{"formula": "cubic PtMgAs", "sg": "F-43m", "case": "neutral magnesium monovacancy, 48-atom cell, from the pure elements", "xc": "HSE06", "remark": "doubtful: it includes the strain energy of another functional's geometry", "formation enthalpy [eV]": 1.4}
{"formula": "tetragonal Rh4SrSi3", "sg": "P4/mmm", "case": "neutral silicon self-interstitial, 32-atom cell, from the pure elements", "xc": "PBEsol", "formation enthalpy [eV]": -1.5}